Calculated properties

crystal, case, method, remark, net Al growth per cycle (400 °C) [atoms/nm²], net Ni growth per cycle (400 °C) [atoms/nm²]
"thermally activated (plasma-free) ALD of NiAl on NiAl(110) exposing both Al and Ni, half-cycles in the order Ni(CO)4, Al(C2H5)3", "doses: 10 Pa for 2 s then 100 Pa for 10 s, with 5 s purges", a mean-field microkinetic model on optB88-vdW//rev-vdW-DF2 (worse than guessing on published processes), "this model missed its lab check; growth from the precursor alone may be false; the model has no sink for the precursor's carbon, so any that stays limits growth; unlimited, CVD-like growth from an endless supply of gas, off the film's composition, with solid C favoured", 12, 100